Calculated properties

With r²SCAN+rVV10, we obtain for a ferroelectric Pca2_1 Hf0.5Zr0.5O2(111) film sandwiched between Ru(0001) electrodes under short-circuit conditions (thickness: 10 cation planes, alloy: ordered, electrodes: hcp Ru strained to the film, model: abrupt single-domain, P reference: cubic fluorite) (remark: the same calculation in HSE06 missed its lab check) an electron barrier (interface that the polarization points away from) of 1.82 eV, an electron barrier (interface that the polarization points toward) of 2.06 eV, a hole barrier (interface that the polarization points away from) of 2.76 eV and a hole barrier (interface that the polarization points toward) of 2.53 eV.